Within DFT-PBE, HgCdSeTe in No. 160 is found to have a lowest zone-center optical phonon frequency (negative if imaginary) of 26.94 cm⁻¹.
Within SevenNet-0 (machine-learned potential), RuCrCN in No. 160 (remark: doubtful: it relaxed to a cell whose proportions differ from the given one's by over 8%) is found to have a lowest zone-center optical phonon frequency (negative if imaginary) of 65.28 cm⁻¹.
Within MACE-MPA-0 (machine-learned potential), SnHfCd4O8 in No. 10 is found to have a lowest zone-center optical phonon frequency (negative if imaginary) of 61.20 cm⁻¹.
GeSiC2 in No. 156 was studied in DFT-PBE, where its lowest zone-center optical phonon frequency (negative if imaginary) equals 206.1 cm⁻¹.